Simulation summary

Within HSE06, triclinic MnFe2IrO6 (P1) is found to have a volume of 10.3 Å³ per atom.
GaHfN2 (P3m1) was studied in r2SCAN, where its volume equals 12.0 Å³ per atom.
Within r2SCAN, triclinic Sc4CS4 (P-1) is found to have a volume of 17.9 Å³ per atom.
Within r2SCAN, orthorhombic ZrMo2N4 (Pnnm) (no spin) is found to have a volume of 11.4 Å³ per atom.
Within r2SCAN+rVV10, trigonal ordered Sb2Se2.5S0.5 (P-3m1) is found to have a volume of 26.8 Å³ per atom.
trigonal Sn3Si3Bi (P3) was studied in r2SCAN, where its volume equals 29.4 Å³ per atom.
Within r2SCAN, trigonal Y2Ge3N4 (P-3m1) is found to have a volume of 14.3 Å³ per atom.
Within r2SCAN+rVV10, triclinic Li24Zr6O19(O2)5 (P1) is found to have a volume of 9.4 Å³ per atom.
Within r2SCAN, HfZr2C (C2/m) (no spin) is found to have a volume of 18.9 Å³ per atom.
Within r2SCAN, cubic Pa3C4 (I-43d) is found to have a volume of 14.8 Å³ per atom.
Within r2SCAN, cubic Mg6ReO8 (Fm-3m) is found to have a volume of 10.2 Å³ per atom.
Within r2SCAN+U, monoclinic LiHg2Ni4AlO8 (P2/m) is found to have a volume of 10.5 Å³ per atom.